Simulation summary

When CeVO3 (P21/c) is calculated with r²SCAN+U, the mass density is 6.60 g/cm3. Experiment gives CeVO3 (perovskite, Pnma) a density of 6.69 g/cm³ (from unit-cell volume).